Compound & Symmetry & System & Theory & Energy relative to the unstrained cell [meV/atom] & Mean in-plane stress, positive in tension [GPa] \\
\hline
PbZr2Ba3O9 & P-3m1 & -1.5% biaxial strain in the (0001) plane & MACE-MPA-0 (machine-learned potential) & 5.427 & -3.740 \\
ZnHgCd2Se3S & Pmm2 & -1.2% biaxial strain in the (001) plane & r2SCAN meta-GGA & 1.217 & -0.625 \\